Calculated properties

Q: What does LAK give for N on O's site in a stack of monoclinic HfO2(010) between TiN(001) electrodes with 7.5 more O per nm² (1.5 Å from the electrode's outer plane at interface 1, at a site bonded to 1 Hf + 1 Ti, 9.4×10¹³ per cm²) (remark: one site in one model; includes a wider rearrangement of the stack; only its sign was checked against measurements)?
A: The shift of the electron barrier (positive if the effective work function rises) is 0.05 eV.